Computed values

When Nb3SBr3Cl4 (space group P3m1) is calculated with r2SCAN+rVV10 shifted to the HSE06 gap, the direct absorption coefficient at 589 nm is 5.7 per μm.
When tetragonal IrMnYbGe2 (space group I-4m2, tetragonal) is calculated with r2SCAN meta-GGA, the unsigned quadrupole coupling constant (QCC) of Ir is 85.4 MHz and the position of the highest-frequency peak in the iridium NQR spectrum is 42.7 MHz.
When ZrMnAu4 (space group P4/mmm) is calculated with r2SCAN + SOC, the Zr orbital magnetic moment (spin quantization axis along c) is 0.035 μ_B, the Mn orbital magnetic moment (spin quantization axis along c) is 0.006 μ_B, the Zr orbital moment for magnetization along the a axis is -0.014 μ_B and the Mn orbital moment for magnetization along the a axis is 0.008 μ_B.
We ran r2SCAN+rVV10 with HSE06 band edges on a Cd interstitial in trigonal ordered Mg0.5Cd0.5Se (space group P3m1, trigonal) (remark: further charges may be stable) and found that its (+2/+1) double donor level above the valence band is 1.79 eV and its (+2/+1) double donor level below the conduction band is 0.57 eV.
We ran r2SCAN+U on triclinic BaCoS2O8 (space group P-1, triclinic) (at T = 300 K) and found that its lattice thermal conductivity κ_L is 1.5 W/m-K, its phonon thermal conductivity of the isotopically pure crystal is 1.5 W/m-K, its polycrystalline lattice thermal conductivity (100 nm grain size) is 1.3 W/m-K, its thermal diffusivity α (lattice only) is 0.74 mm²/s and its anharmonic phonon line width in % of frequency (heat-capacity-weighted average) is 4.7.
We ran HSE06 + SOC on free holes in hexagonal W3Te2Se4 (space group P-6m2, hexagonal) and found that its maximum PF/τ at 300 K is 2.5 ×10¹⁰ W/(m K² s), its maximum PF/τ at 600 K is 7.3 ×10¹⁰ W/(m K² s) and its maximum PF/τ at 900 K is 16 ×10¹⁰ W/(m K² s).
When monoclinic HgCsI2F (space group P21/m, monoclinic) is calculated with r2SCAN+rVV10, the unsigned quadrupole coupling constant (QCC) of Hg is 319 MHz and the position of the highest-frequency peak in the mercury NQR spectrum is 160 MHz.
When hexagonal Hg3Tm (space group P63/mmc, hexagonal) is calculated with r2SCAN meta-GGA, the electric field gradient V_zz at Hg is 13.7 ×10²¹ V/m², the asymmetry parameter of the electric field gradient at Hg is 0.94, the unsigned quadrupole coupling constant (QCC) of Hg is 128 MHz and the position of the highest-frequency peak in the mercury NQR spectrum is 72.9 MHz.
We ran r2SCAN + SOC on tetragonal PdFe2Nb (space group P4/mmm, tetragonal) and found that its magnetic anisotropy constant K is 2.00 MJ/m³, its anisotropy energy E_ani is 0.34 meV per magnetic atom, its μ₀H_a is 8.3 T, its magnetic hardness parameter √(K/(μ₀M_s²)) is 2.63 and its theoretical (BH)_max is 72 kJ/m³.
We ran r2SCAN + SOC on orthorhombic PtPd5Fe6 (space group Immm, orthorhombic) and found that its Pt orbital moment for magnetization along the b axis is 0.110 μ_B and its Pt orbital magnetic moment (spin quantization axis along c) is 0.103 μ_B.
When tetragonal PtPdLaGe2 (space group P4/nmm, tetragonal) is calculated with r2SCAN meta-GGA, the electric field gradient V_zz at Pt is 0.48 ×10²¹ V/m² and the asymmetry parameter of the electric field gradient at Pt is 0.00.
We ran r2SCAN meta-GGA on Ca3Ir2B (space group C2/c) and found that its electric field gradient V_zz at Ir is -32.1 ×10²¹ V/m², its asymmetry parameter of the electric field gradient at Ir is 0.34, its unsigned quadrupole coupling constant (QCC) of Ir is 633 MHz and its position of the highest-frequency peak in the iridium NQR spectrum is 323 MHz.
When rhombohedral TiF (titanium monofluoride) (space group R-3m, rhombohedral) is calculated with HSE06 hybrid DFT, the size of the largest magnetic moment inside any titanium atomic sphere is 0.61 μ_B.
We ran r2SCAN meta-GGA on PdAu2Zn6 (space group C2/m) and found that its unsigned quadrupole coupling constant (QCC) of Au is 126 MHz and its position of the highest-frequency peak in the gold NQR spectrum is 64.0 MHz.
When orthorhombic AlPdAu2 (space group Cmcm, orthorhombic) is calculated with r2SCAN meta-GGA, the electric field gradient V_zz at Au is -12.6 ×10²¹ V/m², the asymmetry parameter of the electric field gradient at Au is 0.52, the unsigned quadrupole coupling constant (QCC) of Au is 167 MHz and the position of the highest-frequency peak in the gold NQR spectrum is 87.1 MHz.
When NbAs(001) on hexagonal BN(0001) is calculated with r2SCAN+rVV10 (remark: this method failed a lab check: work of separation), the interface separation energy is 0.37 J/m^2.
We ran r2SCAN meta-GGA on the 197Au Mössbauer resonance in tetragonal AuCu3Ca2Ge4 (space group P-4m2, tetragonal) and found that its Au Mössbauer ΔE_Q is -0.33 mm/s, its electric field gradient V_zz at Au is -3.14 ×10²¹ V/m² and its asymmetry parameter of the electric field gradient at Au is 0.00.
When orthorhombic CoVSi (space group Pnma, orthorhombic) is calculated with r2SCAN meta-GGA, the electric field gradient V_zz at V is -3.05 ×10²¹ V/m², the asymmetry parameter of the electric field gradient at V is 0.10, the unsigned quadrupole coupling constant (QCC) of V is 3.83 MHz, the position of the highest-frequency peak in the vanadium NQR spectrum is 0.820 MHz, the electric field gradient V_zz at Co is 1.60 ×10²¹ V/m² and the asymmetry parameter of the electric field gradient at Co is 0.83.
When hexagonal MnZr6Se2 (space group P-62m, hexagonal) is calculated with r2SCAN + SOC, the Mn orbital magnetic moment (spin quantization axis along c) is 0.003 μ_B and the Mn orbital moment for magnetization along the a axis is 0.001 μ_B.
When the 193Ir Mössbauer resonance in tetragonal PtIr2V (space group P4/mmm, tetragonal) is calculated with r2SCAN meta-GGA, the Ir Mössbauer ΔE_Q is 0.80 mm/s, the electric field gradient V_zz at Ir is 5.11 ×10²¹ V/m² and the asymmetry parameter of the electric field gradient at Ir is 0.31.
We ran r2SCAN+rVV10 on CaBr2(110) on B(10-11) and found that its interface separation energy is 0.45 J/m^2 and its interface dipole potential is -0.20 eV.
We ran r2SCAN+rVV10 shifted to the HSE06 gap on RbTlRhCl6 (space group P312) and found that its refractive index at a wavelength of 589 nm is 0.90 and its direct absorption coefficient at 589 nm is 15 per μm.
We ran r2SCAN meta-GGA on tetragonal AuTi2ZrN (space group P4/mmm, tetragonal) and found that its antiferromagnetic ordering temperature is 139 K, its Curie–Weiss temperature is 87 K and its speed of the fastest magnons is 30 km/s.
When monoclinic Sn3PtCa3 (space group C2/m, monoclinic) is calculated with r2SCAN meta-GGA, the electric field gradient V_zz at Pt is 18.8 ×10²¹ V/m² and the asymmetry parameter of the electric field gradient at Pt is 0.13.